DFT results

Calculations on Mg5Lu in P4/mmm, No. 123 with PET-MAD-S 1.6 (machine-learned potential) yield a B_0 of 40 GPa.
With r2SCAN+rVV10, we obtain for CaSnBr4 in C2/m, No. 12 a B_0 of 16 GPa.
With r2SCAN, we obtain for CaIrInSn in Cmc21, No. 36 (at 2 GPa) a B_0 of 92 GPa.
With Stillinger-Weber (force field), we obtain for Zn5S4Te in I-4, No. 82 a B_0 of 78 GPa.
Calculations on La4RhAg3 in Pmm2 with PET-MAD-S 1.6 (machine-learned potential) yield a B_0 of 50 GPa.
With PET-OMat-S (machine-learned potential), we obtain for In2SnGeTe4 in P2/m, No. 10 a B_0 of 42 GPa.
Calculations on BaAu2 in Cmmm with HSE06 yield a B_0 of 46 GPa.
With PBEsol, we obtain for Rh5Fe in P4/mmm, No. 123 a B_0 of 262 GPa.
With SevenNet-l3i5 (machine-learned potential), we obtain for Zr2CuAl in P4/mmm a B_0 of 103 GPa.
Calculations on BaLuMn2O6 in P4/mmm, No. 123 with MACE-MPA-0 (machine-learned potential) yield a B_0 of 163 GPa.
Calculations on Cu2ScInO4 in R-3m with SevenNet-l3i5 (machine-learned potential) yield a B_0 of 125 GPa.
Calculations on YGaCO in R-3m, No. 166 (on the lattice of YAlCO) with r2SCAN yield a B_0 of 175 GPa.
With PBEsol, we obtain for simple cubic elemental bismuth a B_0 of 54 GPa. Measurements on Bi (R-3m) find a bulk modulus of 31.5 GPa (300 K).
With HSE06, we obtain for Sr4CaHg in P4/mmm a B_0 of 15 GPa.
Calculations on V2Cu in Fmmm, No. 69 with SG4 yield a B_0 of 183 GPa.
With MACE-MPA-0 (machine-learned potential), we obtain for K5PtCuO2 in P4/mmm, No. 123 a B_0 of 19 GPa.